DFT results

compound  system  theory  remark  mean Born effective charge of O along a [e]  mean Born effective charge of O along b [e]  mean Born effective charge of O along c [e]
anatase TiO2 with 1 Sn for Ti in 8 formula units  (001) film at +2% biaxial strain, space group P2, the ideal anatase cell's axes a ≤ b  PBEsol on r2SCAN+rVV10 geometries  not checked against measurements  -3.04  -3.04  -2.78